## hydroxylated (-111) face of monoclinic-phase ZrO2 bearing 4.5 bridging OH groups per square nanometer, surface Zr atom (bonded to 6 O, and to N of the adsorbate; 1.5 Å below the adsorbate-free surface's top heavy atom) beside reacted Hf(NEtMe)4 (turned into C12H33HfN4 (with H from the slab, on O and Zr)), coverage 0.75 per nm²
r2SCAN on r2SCAN+rVV10 geometries results
remark: other products may be lower
Bader atomic charge q(Zr) in the electronic ground state: 2.62 e
Bader charge of Zr with the core hole (hole charge included): 2.62 e